DFT results

According to rev-vdW-DF2, the band of the O-H stretch of weakly hydrogen-bonded OH bonded to Si (one mode per cell) at the reacting site after the step O-H* + Hf(OMe)4 → O-Hf(OMe)3* + MeOH on low-cristobalite SiO2(101) (single-silanol coverage: 4.9 nm⁻²) (1.6 nm² cell) (remark: not checked against measurements; the product may have lower forms) has a per-cell infrared absorption intensity for light polarized normal to the surface of 11 km/mol. At the r²SCAN+rVV10 level, the band of the symmetric C-H stretch of CH3 bonded to Si (one mode per cell) at the reacting site after the step SiH3CH3(g) → SiH2CH3* + H* (at neighbouring atoms of two dimers in one row (bare Ge and bare Ge)) on clean (2 × 1) Si(001) surface (2.4 nm² cell) (remark: not checked against measurements; this method's intensities are noisy on Si and Ge, and weak ones by twofold or more; the product may have lower forms) shows a per-cell infrared absorption intensity for light polarized normal to the surface of 0.1 km/mol. At the rev-vdW-DF2 level, the band of the antisymmetric N-H stretch of NH2 bonded to Si (the lower in wavenumber of 2 such; 2 modes per cell) on a-Si3N4 surface model with NH2 and NH terminations (areal densities of 4.3 and 4.3 nm⁻², respectively) (1.2 nm² cell) (remark: not checked against measurements; one small patch, and a learned potential made the glass) shows a per-cell infrared absorption intensity for light polarized normal to the surface of 3.1 km/mol.